Crystal	Space group	System	Theory	Remark	Result
ordered HgSe$_{0.25}$S$_{0.75}$	Pm, no. 6	-	PET-OMat-S+D3(BJ) (machine-learned potential)	doubtful: the cell and its end members may not have kept one structure	energy of mixing from HgS and HgSe in the Pnma structure 4.159 meV/atom
Pb$_3$SnSe$_4$	Pmn2$_1$, no. 31	germanium dopant on a lead site (site 1 of 2), 1 in every 12 substituted	HSE06	-	substitution energy 0.99 eV
Ca2Au3Al4Si2	Cmmm	(110) surface, 12.2 Å film	PBEsol	doubtful	density of states within about 0.2 eV of the Fermi level 0.393 states/eV per atom
Rb$_2$VF$_2$Br$_4$	I4/mmm, no. 139	(101) surface plane, thickness t = 11.6 Å	PBEsol+SOC	-	net moment 0.11 μB per atom
FeCo$_4$	I4/m, no. 87	-	PET-OMat-S (machine-learned potential)	-	energy of formation 0.03 eV per atom
Hf$_4$VGa$_3$	I4/mcm, no. 140	-	PBEsol	-	bulk modulus 135 GPa
MgPd2Zn	P4/mmm	-	r2SCAN	-	volume 14.8 Å³ per atom
AgFeI$_4$	I-4, no. 82	selenium dopant on an iodine site, dopant: Se, 5%	r2SCAN	not the ground state	net spin moment of the cell 24 μB; largest spin moment on one atom 3.700 μB
Hf$_2$N	P-3m1, no. 164	(10-10) surface plane, thickness t = 8.3 Å	HSE06	-	density of states within about 0.2 eV of the Fermi level 0.836 states/eV per atom
Cd3Hg2Se2Te3	Cm	neutral Cd vacancy (next to 1 Se and 3 Te), 30-atom cell, from the pure elements	MS-B86bl	doubtful: it includes the strain energy of another functional's geometry	defect formation energy 2.41 eV
RbSbS$_2$	P-1, no. 2	-	MN15	-	theoretical widest gap near the Fermi level 3.659 eV; theoretical gap between filled and empty levels 3.659 eV
Ti$_4$AgZn	P4/mmm, no. 123	-	r2SCAN	-	lattice constant a 2.985 Å; lattice constant c 11.17 Å; density 6.089 g/cm³; mean distance to the nearest neighbour 2.787 Å; mean distance from Ag to its 12 nearest neighbours 2.930 Å